DFT results

Q: What does HSE06 on r2SCAN geometries give for a Zn atom (bonded to 3 O at 1.88 to 1.93 Å) in InGaZnO4 in a low-density amorphous state at 4.75 g/cm³ (defect-free, melt-quenched sample 6) (remark: such values missed their lab check; a learned potential made the glass)?
A: The ⁶⁷Zn C_Q is 53.0 MHz.